First-principles data

Formula, Symmetry, Theory, Result
K3SbTe3, R3m, MACE-MPA-0 (machine-learned potential), C44 3.25 GPa; ν_VRH 0.335; longitudinal sound velocity vl (polycrystalline) 2.102 km s⁻¹; polycrystalline shear wave velocity 1.048 km s⁻¹; Debye temperature from elastic constants 101.2 K
RhPdAs, F-43m, DFT-PBEsol, C44 52.48 GPa; direction-averaged ωp 4.988 eV; direction-averaged resistivity scaling figure of merit (ρ0λ) 12.13 10⁻¹⁶ Ω m²; ν_VRH 0.434
In4NPSbAs, I-4, DFT-PBEsol, C44 40.34 GPa; largest normal-mode wavenumber at the simulation cell's Brillouin-zone center 477.0 cm⁻¹; ΔH_mix relative to In4NPAs2 (I-4) and In4NPSb2 (I-4) -3.146 meV/atom; ν_VRH 0.312; Vickers hardness (empirical model) 4.355 GPa; longitudinal sound velocity vl (polycrystalline) 4.252 km s⁻¹
ordered In0.4Ga0.2Al0.4P, I-4m2, MACE-MPA-0 (machine-learned potential), C44 50.19 GPa; ν_VRH 0.298; Vickers hardness (empirical model) 5.841 GPa; longitudinal sound velocity vl (polycrystalline) 6.060 km s⁻¹; polycrystalline shear wave velocity 3.248 km s⁻¹; Debye temperature from elastic constants 379.6 K
SrLaCuIn, F-43m, DFT-PBEsol, C44 21.29 GPa; direction-averaged ωp 4.024 eV; direction-averaged resistivity scaling figure of merit (ρ0λ) 15.69 10⁻¹⁶ Ω m²; ν_VRH 0.328; longitudinal sound velocity vl (polycrystalline) 3.328 km s⁻¹; polycrystalline shear wave velocity 1.683 km s⁻¹
RbLaTl2I6, R3, SevenNet-0 (machine-learned potential), C44 2.07 GPa; ν_VRH 0.420; longitudinal sound velocity vl (polycrystalline) 1.443 km s⁻¹; polycrystalline shear wave velocity 0.537 km s⁻¹; Debye temperature from elastic constants 48.36 K
Hf2ZrInC, P4/mmm, PET-OMat-S (machine-learned potential), C44 56.60 GPa; ν_VRH 0.287; longitudinal sound velocity vl (polycrystalline) 4.714 km s⁻¹; polycrystalline shear wave velocity 2.578 km s⁻¹; Debye temperature from elastic constants 322.5 K
NaScGeO4, I-4, SevenNet-l3i5 (machine-learned potential), C44 25.19 GPa; ν_VRH 0.301; longitudinal sound velocity vl (polycrystalline) 4.643 km s⁻¹; polycrystalline shear wave velocity 2.479 km s⁻¹; Debye temperature from elastic constants 322.1 K